vitreous Ga₂O₃, reaction Ga-O + HF → Ga-F + H-O of one molecule with one Ga-O bond, one bond selected for low E_TS, r = 1.79 Å, CN(attacked Ga) = 4 O, CN(leaving O) = 2 Ga, θ(Ga–O–Ga) = 103° by PBE0-D3(BJ) on r²SCAN+rVV10 geometries (remark: a learned potential made the glass) -> theoretical E_g (Γ point, unreacted cell without the molecule) 4.58 eV, theoretical E_g (supercell, Γ, pre-reaction complex) 4.60 eV
MgSe₂Zn in No. 115, Au_Mg center, ordered alloy by r²SCAN+rVV10 with HSE06 band edges + a polaron self-interaction correction (remark: this method missed its lab check on levels) -> ZPL energy for electron capture by the 0 charge state 1.50 eV, relaxation energy for electron capture in charge state 0 0.25 eV, average phonon energy for electron capture in charge state 0 28 meV, lower limit on the Huang–Rhys factor for electron capture by a center of charge 0 8.9, classical barrier for electron capture by multiphonon emission at a center of charge 0 1.60 eV, emission linewidth at 300 K for electron capture by the 0 charge state 0.28 eV
reaction Al(N(CH3)2)(EtCp)* → Al(N(CH3)2)* + (EtCp)* on Al-terminated NiAl(100) by harmonic transition-state theory on RPBE//rev-vdW-DF2 (remark: an adsorbate's ring lies on the surface, and has nearly left its metal; the barrier may be far too high, as the top wasn't joined to the reactant; no saddle, as the path falls straight to the products) -> base-10 logarithm of the forward reaction rate constant in s⁻¹ at 200 °C 9.4, base-10 logarithm of the forward reaction rate constant in s⁻¹ at 300 °C 10.3, base-10 logarithm of the forward reaction rate constant in s⁻¹ at 400 °C 10.9
adsorbed N on the (111) surface of ferromagnetic Ni, N at its most stable site, 2.1 atoms/nm² by rev-vdW-DF2 -> largest atomic displacement in the host lattice 0.11 Å, host-lattice strain energy 0.13 eV
interstitial O near the interface of SiO2 on Si0.75Ge0.25(110) strained to Si, 9.2 Å into the Si0.75Ge0.25 from interface 2, bonded to 2 Si at charge 0, Fermi level at the VBM of Si0.75Ge0.25, against O2 molecules by r2SCAN meta-GGA (remark: one site in one model; not checked against measurements) -> E_f (q = 0) -2.84 eV
additional He atom in a-Ru₅₀Ta₅₀, mean of the supercells, without zero-point correction by r2SCAN meta-GGA (remark: not checked against measurements; for H in metallic glasses such barriers are mostly above the measured ones; a learned potential made the glass) -> E_a,perm per atom (He gas reference) 4.13 eV
amorphous In-Zn oxide (In:Zn = 1:2), O atom (bonded to 1 In and 3 Zn; 2.73 Å from the defect) at an O vacancy holding one H (charge -1; as H on metal; the missing O was bonded to 2 In and 2 Zn; nearest metals Zn at 1.9 Å, In at 2.1 Å, In at 2.3 Å, Zn at 2.7 Å and Zn at 3.2 Å) by r2SCAN meta-GGA (remark: such values missed their lab check; a learned potential made the glass; it may ionize in a larger cell; metals trap two of the electrons, and in HSE06 such forms are almost never as stable as charge +1) -> C_Q(¹⁷O) 1.62 MHz, EFG asymmetry parameter η 0.88
ZrCp(NMe2)3 adsorbed on fluorinated monoclinic ZrO2(-111), with 18.0 F per nm², intact molecule, surface coverage 0.75 nm^-2 by r²SCAN+rVV10 (remark: the surface is metastable, as it has a lower form; a bond of the surface opens) -> distortion energy of the surface on adsorption 1.28 eV, ΔE_def of the adsorbate 1.37 eV, E_int between the deformed adsorbate and surface -3.87 eV, nonlocal correlation contribution to the adsorption energy (dispersion) -0.80 eV
hexagonal wurtzite CdS (P6₃mc) containing 5.5×10²⁰ Al per cm³ on Cd sites, 2.78% of them, periodic dopant array, charge state q = 0, cell fixed to the undoped r2SCAN+rVV10 lattice, no SOC by HSE06 on r²SCAN geometries (remark: not checked against measurements) -> Fermi level position above the CBM (pristine host, same electron density, compensating jellium) 0.972 eV
a shorted capacitor of wurtzite ZnO (0001) between N-ended ZrN(111) electrodes, 8 cation planes thick, rock-salt ZrN strained to fit the film, abrupt single-domain model by RPBE on r²SCAN+rVV10 geometries (remark: the same calculation in r2SCAN+rVV10 missed its lab check; carriers spilled into the film in r2SCAN+rVV10, so barriers and fields reflect a pinned band edge, not the interface; includes any change in the interface's bonding) -> change in the interfacial barrier E_C − E_F on ferroelectric switching (P away from minus toward the electrode) 1.23 eV
amorphous In-Ga-Zn oxide (In:Ga:Zn = 2:1:3), O atom (neighbours Ga at 1.82 Å (which has 5 O), In at 2.09 Å (5 O), In at 2.17 Å (5 O)), defect-free, quenched sample 2, 1 eV broadening, energy scale calibrated to ZnO's measured peak by LAK with a full core hole on r²SCAN geometries (remark: not checked against measurements; a learned potential made the glass) -> O K-edge σ_abs at peak 1 of 5 0.84 Mb, oxygen K-edge photoabsorption cross section at peak 2 of 5 0.77 Mb, O K-edge absorption cross section at the 3rd of 5 peaks 0.79 Mb, O K-edge NEXAFS peak height (absolute cross section, 4th of 5 peaks) 0.54 Mb, O K-edge NEXAFS peak height (absolute cross section, 5th of 5 peaks) 0.47 Mb
clean AlN(11-20), reaction N2H4(g) → N2H3* + H* (dissociative adsorption; N2H3 goes to the Al atom and H to the N atom) at two bonded surface atoms (bare Al and bare N), 1.07 nm² cell by r²SCAN+rVV10 (remark: its k-points omit Γ, so the gap may be too wide) -> E_HOMO (slab, vs. vacuum, before reaction) -6.06 eV, lowest unoccupied orbital energy of the unreacted slab on the vacuum scale -2.03 eV
InAlP₂ (P-4m2) with a substitutional Mg concentration of 3.4×10²⁰/cm³ (3.12% of In lattice sites), ordered alloy, periodically repeated neutral dopants, lattice constants fixed at the undoped r2SCAN values by r2SCAN meta-GGA (remark: not checked against measurements) -> SOC-induced change in E_VBM − E_F (undoped host, rigid-band approximation, same hole concentration) 0.024 eV
wurtzite OZn, Rh_Zn center, charge +1, spin 1, about C3v symmetry, nucleus: O with 3 Zn at 1.98 Å and 1 Rh at 2.08 Å, 2.08 Å from the atom with the most spin by r²SCAN on HSE06 geometries -> ¹⁷O nuclear quadrupole coupling e²Qq/h -2.50 MHz, ∫(ρ↑ − ρ↓) dV over the atom's Voronoi cell -0.027 electrons
θ-Al₂O₃, N_O–Hf_Al center, charge -1, spin 1/2, on the Al site with 6 O at a mean 1.93 Å and the O site with 4 Al at a mean 1.93 Å, about Cs symmetry, nucleus: Hf with 1 N at 2.02 Å and 5 O at 2.04 to 2.29 Å, part of the defect and with the most spin by HSE06 hybrid DFT (remark: hardly checked against measurements for such a metal; the orbital term is left out, and may be large; the isotropic part lacks core polarization) -> principal component of A(¹⁷⁷Hf) with the smallest absolute value 185 MHz, ¹⁷⁷Hf A-tensor eigenvalue of intermediate magnitude 204 MHz, ¹⁷⁷Hf A-tensor eigenvalue of largest magnitude 223 MHz
chlorinated monoclinic HfO2(-111), with 9.2 Cl per nm², reaction Hf(CNCH3)* + 4 Cl* → Hf vacancy + HfCl4(CNCH3)(g) at a top Hf atom (originally bonded to 4 O and 3 Cl), 1.31 nm² cell by ωB97M-V//r²SCAN+rVV10 (remark: not checked against measurements; includes the strain of a crowded layer; may include a rearrangement of the surface) -> desorption energy of the etching product 2.38 eV